Q: What does MEAM (force field) give for VNi7 (Fm-3m, #225) (+2% biaxial strain in the (001) plane)?
A: The V/N is 11.8 Å3/atom.

Q: What does r²SCAN give for Pd2Si (P63/mmc) (at 5 GPa)?
A: The relative volume variation is -2.650 %.

Q: What does r2SCAN+rVV10 give for Ta5WRu6 (Immm, #71)?
A: The formation enthalpy is -0.37 eV atom⁻¹.

Q: What does GGA-PBEsol give for V2Pd3Pt3 (Pmmm, #47) (on the lattice of Nb2Pd3Pt3)?
A: The calculated band gap Eg is 0.00 eV.

Q: What does HSE give for Sn2Se3Te (P-6m2, #187)?
A: The calculated band gap Eg is 0.00 eV.

Q: What does PET-OMAD-S+D3(BJ) (machine-learned potential) give for ZrMo2Se8 (P-3m1) (remark: doubtful: it relaxed to a cell whose proportions differ from the given one's by over 8%)?
A: The V/N is 25.7 Å3/atom.

Task: estimate the HSE result for Hf2CrZn (P4/mmm) (on the lattice of Ti2CrZn).
Answer: calculated band gap Eg 0.00 eV

Q: What does r2SCAN+rVV10 give for WMoAs2Br2 (P3m1, #156) (+1% biaxial strain in the (0001) plane)?
A: The elastic strain energy is 2.318 meV per atom and the direction-averaged in-plane stress σip (positive for tension) is 1.859 GPa.

Q: What does PET-OMAD-S (machine-learned potential) give for PbCd4S3Se2 (C2/m, #12)?
A: The isotropic shear modulus μ (Hill approximation) is 29.25 GPa, the polycrystalline Young's modulus (Hill) is 76.45 GPa, the Voigt-Reuss-Hill Poisson ratio ν_VRH is 0.307, the polycrystalline longitudinal sound velocity is 3.898 km/s, the transverse wave speed cT in a polycrystalline solid is 2.058 km/s and the Debye temperature ΘD from the average sound velocity is 244.8 K.

Task: estimate the PET-OMat-S (machine-learned potential) result for U2NiAgSn2 (P-6m2, #187).
Answer: formation enthalpy -0.08 eV atom⁻¹

Q: What does BEEF-vdW give for Co5Cu2 (Immm, #71)?
A: The net spin moment is 1.17 Bohr magnetons per atom.

Q: What does r2SCAN+D3(BJ) give for CdBi2S4 (R-3m)?
A: The calculated band gap Eg is 1.23 eV.